With r²SCAN+rVV10, we obtain for Ag3 Rb1 Se5 Sm2 (Cmcm) (remark: 4f moments left out) a magnetic moment per atom of 0.0 Bohr magnetons per atom.
Calculations on F2 In2 O5 Ra3 (I4/mmm) with r²SCAN yield a magnetic moment per atom of 0.0 Bohr magnetons per atom.
With r²SCAN+rVV10, we obtain for the (112) surface plane of Cu1 In1 Mg1 Te3 (I-42d) (remark: may be polar) a surface energy of 0.6 J m⁻².
With r²SCAN, we obtain for the (01-11) surface of Y3ZnIn2 (P-3m1) an E_vac − EF of 3.5 eV.
Calculations on the (010) surface of MgRhGe2 (Cmcm) with r²SCAN yield a surface energy of 1.0 J m⁻².
Calculations on F2 K1 Li1 (C2/c) with HSE yield a calculated minimum direct band gap of 8.68 eV.
With r²SCAN, we obtain for the (100) surface plane of Al2 S2 Se2 Zn1 (C2) a surface energy of 0.6 J m⁻².
With r²SCAN0, we obtain for Sr4Bi2O (I4/mmm) a magnetic moment per atom of 0.0 Bohr magnetons per atom.
With diffusion Monte Carlo on cohesion (with LDA's fixed nodes), we obtain for H11 N2 O8 P1 S1 (P21) a diffusion Monte Carlo cohesive energy of 3.94 eV/atom.
With r²SCAN+rVV10, we obtain for the (011) surface plane of Li4P2O8·4H2O (P21/c) a surface energy of 0.4 J m⁻².
Calculations on the (010) surface of Ca2Zn3Sn6 (Cmcm) with r²SCAN yield a surface energy of 0.5 J m⁻².
With r²SCAN, we obtain for Br4 Mg1 Na2 (Cmmm) a ΔEf of -1.8 eV/atom.
With r²SCAN+rVV10, we obtain for the (110) surface plane of Mn1 Sn4 (I4/mmm) an E_vac − EF of 4.0 eV.
Calculations on cubic BaSnO3 (Pm-3m) with HSE yield a calculated band gap of 2.5 eV. Experimentally, it has a band gap of 2.99 eV (cubic perovskite, single crystal, 298 K, indirect, melt-grown, undoped, optical absorption).
With r²SCAN, we obtain for Ga2 Ge1 Te1 (I-42d) an electronic contribution to the dielectric constant from r2SCAN of 13.57.
With r²SCAN, we obtain for the (110) surface of LiGe2N3 (Cmc21) an ionization potential (IP) of 5.9 eV.